amorphous oxide of In and Ga in the atomic ratio 1:1, Ga atom (bonded to 4 O; 2.49 Å from the defect) at an O vacancy holding two H (charge 0; as two H on metals; the missing O was bonded to 1 In and 2 Ga; nearest metals Ga at 1.8 Å, In at 2.1 Å, Ga at 2.9 Å, Ga at 3.0 Å and Ga at 3.3 Å); DFT (r2SCAN) (remark: such values missed their lab check; a learned potential made the glass; includes a lasting rearrangement of the glass); ⁷¹Ga quadrupole coupling C_Q (eQV_zz/h): 28.3 MHz; EFG tensor asymmetry: 0.82
V grown pseudomorphically on Al(110); RPBE (remark: the same calculation in r2SCAN+rVV10 missed its lab check on wetting); energy cost per film atom of growing monolayer 1 from strain-free bulk metal (negative when wetting is favoured): 0.82 eV; ΔE per atom for adding monolayer 2 from unstrained bulk metal: 0.28 eV; ΔE per atom for adding monolayer 3 from unstrained bulk metal: -0.20 eV; Δγ for the first monolayer, bulk-metal reference: 1.12 J m⁻²; binding energy per atom of the first monolayer relative to free atoms (positive = bound): 4.02 eV; energy of the substrate-capped first monolayer relative to the uncapped overlayer, per film atom: -1.04 eV
reaction Ru(EtCp)(dmpd)* → Ru(cyclo[C(CHCH3)CHCHCHCH])(dmpd)* + H* on Ru(10-11), dmpd: 2,4-dimethylpentadienyl; rev-vdW-DF2; breaking C-H bond distance at the TS: 1.47 Å; absolute value of the transition-state imaginary frequency, frozen slab: 761 cm-1; total net Bader charge of the adsorbed species in the TS geometry: -0.31 e; zero-point energy correction to the forward activation energy: -0.14 eV
amorphous oxide of Ga and Zn in the atomic ratio 5:1, H atom (neighbours Ga at 1.59 Å (which has 3 O), Ga at 1.98 Å (3 O); nearest O at 2.44 and 2.67 Å) at an O vacancy holding one H (charge 0; as H on metal; the missing O was bonded to 3 Ga and 1 Zn; nearest metals Ga at 1.6 Å, Ga at 1.9 Å, Ga at 2.3 Å, Zn at 2.7 Å and Ga at 3.4 Å); LAK on r²SCAN geometries (remark: not checked against measurements; a learned potential made the glass; this form is never the stable one in HSE06); isotropic ¹H HFCC: 65.6 MHz; principal ¹H hyperfine coupling constant of least magnitude: 56.2 MHz; intermediate-magnitude principal value of the ¹H hyperfine tensor: 57.7 MHz; A$_{max}$(¹H) (hyperfine principal value of largest magnitude): 83.1 MHz
substitutional Ti at the W site 5.1 Å below the Si-terminated (112) surface of tetragonal WSi$_{2}$; rev-vdW-DF2; Δz of Ti from the topmost clean-surface atoms (positive outward): -5.10 Å; distance of Ti from the ideal lattice position: 0.01 Å; nearest Ti–Si separation: 2.59 Å; net Bader charge of Ti: 1.09 e; maximum displacement of the host atoms: 0.14 Å
low-cristobalite SiO$_{2}$(101) (NH$_{2}$ coverage: 4.9 nm⁻²), band of the Si-N stretch of NH2 bonded to Hf and Si (mixed with the motion of the slab's own bonds; 2 modes per cell) at the reacting site after the step N-H* + HfCl4 → N-HfCl3* + HCl, cell covering 1.6 square nanometres; DFT-PBEsol (remark: not checked against measurements; one of several forms of this termination; the product may have lower forms; rough, from few k-points); I$_{IR}$ per cell (in-plane, x + y): 240 km/mol
free-standing (011) slab of polar orthorhombic (Pca21) HfO$_{2}$ with 8 cation layers, polar c axis, 1×2 supercell, 1 F⁻ adsorbed on the positive surface and as many O replaced by F on the negative surface per 74 Å² cell; r²SCAN on r²SCAN+rVV10 geometries (remark: not checked against measurements; includes the effect of the field from its faces' net charge; rough, as the bare film leaves this phase); ΔE$_{rxn}$ per surface charge pair for bare slab + HF → modified slab + H$_{2}$O: -1.135 eV
gaseous H2S, name: hydrogen sulfide; ωB97M-V without VV10//ωB97X-D3(BJ) (remark: not checked against measurements); mean static electronic polarizability ⟨α⟩: 3.68 Å^3
cobalt impurity at a Σ13 (510)/[001] symmetric tilt grain boundary in face-centered cubic copper, solute in place of Cu, solute density per area 3.07 nm⁻²; LDA + Landauer transport (remark: the same calculation in r2SCAN missed its lab check on pure metals' clean boundaries; the functionals differ widely on the added resistance; what a magnetic solute adds depends strongly on the functional; may not be converged); excess specific resistance relative to the clean boundary: 0.191 fΩ m²; resistance-area product: 0.300 fΩ m²; mean probability of electron backscattering at the interface: 25.4 %; ballistic Landauer conductance per unit area: 0.8460 ×10¹⁵ S/m²
reaction AuF$_{2}$(g) → AuF(g) + F(g); B2GP-PLYP-D3(BJ)//ωB97X-D3(BJ) (remark: not checked against measurements; includes a large, rough spin-orbit shift; an electronic state is unsure); bond strength (BDE, 0 K): 2.91 eV
one Ag atom on free-standing monolayer 1T-ZrS2 with one S vacancy in the upper face, where it lands from above; r²SCAN+rVV10 (remark: the spin state depends on the k-mesh); Hirshfeld spin moment of Ag: 0.00 Bohr magnetons; total magnetization: 1 Bohr magnetons
amorphous In-Ga-Zn oxide (In:Ga:Zn = 1:2:1), O atom (of a hydroxyl; neighbours Ga at 1.87 Å (which has 4 O), In at 2.13 Å (5 O); H at 1.001 Å; 1.0 Å from the defect) at interstitial H (charge +1; as a hydroxyl; nearest metals In at 2.5 Å, Ga at 2.5 Å, In at 2.6 Å, Ga at 3.0 Å and Ga at 3.0 Å); LAK on r²SCAN geometries (remark: such values missed their lab check; a learned potential made the glass; includes a lasting rearrangement of the glass); ¹⁷O C_Q: 6.87 MHz; EFG tensor asymmetry: 0.57